DFT (r2SCAN) predicts that ZrNiGe2 (Pbam) has a volume per atom of 15.6 Å³ per atom. r2SCAN+U+rVV10 predicts that Cu7RuV8O32 (#1) has a volume per atom of 10.6 Å³ per atom. a search for hops corrected in HSE06 (with a learned potential, which alone relaxed some or all structures) gives Hf2TiO6 (#60) (ion: O, by: vacancy, directions: 1) (remark: here with no correction for the supercell's size) an O vacancy migration barrier along the lowest-energy path (HSE06) of 0.81 eV. DFT (r2SCAN) gives SrCrF4 (#140) an E_f of -3.50 eV/atom. HSE06+D3 gives In7GaAs8 (F-43m) a volume per atom of 26.6 Å³ per atom. DFT (r2SCAN) predicts that Ni3Cu2Al (#164) has a degree of current spin polarization (negative when minority-spin dominated) of 32 %, a minimum plasma energy ħω_p over all directions of 3.59 eV, a plasma frequency maximized over polarization directions of 4.05 eV, a ρλ of 13.6 10⁻¹⁶ Ω m², a best-axis resistivity scaling figure of merit ρ0 × λ of 13.0 10⁻¹⁶ Ω m² and a resistivity–mean free path product along the least favorable axis of 14.0 10⁻¹⁶ Ω m². DFT (r2SCAN) predicts that CsGaS3 (#14) has an ε_static (point-charge screening) of 8.1. DFT (r2SCAN) predicts that a (001)-oriented HfZr4N5 surface (#87) (remark: on (001), C next to Hf, H to N) has a r²SCAN co-adsorption energy of adjacent CH4 fragments of 0.87 eV. r2SCAN+rVV10 gives a (10-10)-oriented surface of LiCaAlF6 (LiCAF) an electron affinity (semilocal DFT) of 0.86 eV and an ionization potential (semilocal DFT) of 9.66 eV. r2SCAN+U+rVV10 predicts that Cs3Mo2Cl9 (#194) has an E_f of -1.82 eV/atom. r2SCANh gives Ag2BeGeS4 (#82) a volume per atom of 19.7 Å³ per atom. r2SCAN+rVV10 predicts that a (20-21)-oriented CaNi3Al2 surface (#191) (ISPIN = 1) has a surface formation energy of 1.85 J m⁻². r2SCAN+U predicts that Sr16OsV7O32 (#47) has a volume per atom of 13.3 Å³ per atom. r2SCAN+rVV10 predicts that a (10-11)-oriented Bi3In3S8 surface (#166) has a surface formation energy of 0.33 J m⁻². DFT (r2SCAN) predicts that CsCl-type YPd has a bulk modulus K of 97 GPa. rev-vdW-DF2 gives Ca2Bi2Te5 (#164) a ρ of 6.22 g/cm3 and a decomposition energy (negative if stable) of 18 meV per atom.